According to r2SCAN, a (110) slab of ScFe4Si2 [Pnnm, No. 58] has a γ_surf of 2.12 J/m². At the r2SCAN+rVV10 level, a (001) slab of Cu2HgSiTe2Se2 [C2, No. 5] shows a γ_surf of 0.49 J/m². According to r2SCAN, the (0001) surface of Ce3Al4Si6 [P-3m1] has a γ_surf of 0.89 J/m². According to r2SCAN, a (103) slab of ScPd7Si2 [I4/mmm, No. 139] has a γ_surf of 1.55 J/m². At the RPBE level, a (20-23) slab of PtCd2In [P63/mmc, No. 194] (remark: perhaps lowered by a distortion) shows a γ_surf of 0.56 J/m². At the r2SCAN level, a (100) slab of Ba3Te4O11 [P-1, No. 2] shows a γ_surf of 0.36 J/m². According to r2SCAN+rVV10, a (301) slab of Zr3BeP2 [Pnma, No. 62] has a γ_surf of 2.25 J/m². According to r2SCAN, a (111) slab of Zr2MoSi2 [P4/mbm, No. 127] has a γ_surf of 2.29 J/m². At the r2SCAN+rVV10 level, a (113) slab of Ni4Be3Ge [P4/mmm, No. 123] (no spin) shows a γ_surf of 2.23 J/m². At the PBEsol level, a (311) slab of HfNi4Pd [F-43m, No. 216] (no spin) shows a γ_surf of 2.56 J/m². At the r2SCAN level, a (21-30) slab of Zr5Ga3C [P63/mcm, No. 193] shows a γ_surf of 1.88 J/m². According to r2SCAN, a (13-1) slab of Al5As3Se3 [Cm, No. 8] has a γ_surf of 0.76 J/m². According to r2SCAN+rVV10, a (21-30) slab of C14 ScRu2 has a γ_surf of 2.69 J/m². According to r2SCAN, a (211) slab of CaMg8Pd4 [I4/mmm, No. 139] has a γ_surf of 1.00 J/m². According to r2SCAN, a (10-12) slab of BaPb3O4 [P-62c, No. 190] has a γ_surf of 0.54 J/m². At the r2SCAN level, a (10-12) slab of ScTiB4 [P6/mmm, No. 191] shows a γ_surf of 2.86 J/m². According to r2SCAN, the (10-14) surface of Sr6Ga5N [R-3c] has a γ_surf of 0.65 J/m². According to r2SCAN, a (102) slab of MnNi15Zn4 [P4/mmm, No. 123] has a γ_surf of 2.38 J/m². At the r2SCAN level, a (101) slab of Na2BeSnS4 [I-4, No. 82] (remark: perhaps lowered by a distortion) shows a γ_surf of 0.40 J/m². At the r2SCAN level, the (103) surface of Pt4SeS3 [P-4m2] (remark: may be polar) shows a γ_surf of 0.99 J/m². At the r2SCAN level, a (611) slab of Ca3Rh4Sn4 [I-43m, No. 217] shows a γ_surf of 1.17 J/m². At the r2SCAN+rVV10 level, the (116) surface of Zn3TeS2 [I-4m2] shows a γ_surf of 0.49 J/m². According to r2SCAN, a (10-1) slab of AlSb(BO3)2 [C2, No. 5] (remark: perhaps lowered by a distortion) has a γ_surf of 0.95 J/m². According to r2SCAN+rVV10, a (210) slab of GeAs4Se8 [F-43m, No. 216] has a γ_surf of 0.28 J/m². At the r2SCAN level, the (1-22) surface of Na4WO5 [P-1] shows a γ_surf of 0.72 J/m². According to r2SCAN, a (11-23) slab of PdCu6 [R-3m, No. 166] has a γ_surf of 1.70 J/m². According to r2SCAN, a (331) slab of AuZnGa [F-43m, No. 216] has a γ_surf of 0.89 J/m². At the r2SCAN level, the (20-25) surface of Ce2NiRh3 [R-3m] shows a γ_surf of 1.46 J/m². At the r2SCAN level, the (001) surface of Pb3V2O8 [P21/c] shows a γ_surf of 0.35 J/m². At the r2SCAN level, the (301) surface of Bi12SiO20 [I23] shows a γ_surf of 0.58 J/m². According to r2SCAN, a (112) slab of La3Ir2B2N3 [I4/mmm, No. 139] has a γ_surf of 1.23 J/m². According to r2SCAN, a (001) slab of Zn16Si7CO40 [Cm, No. 8] has a γ_surf of 0.85 J/m².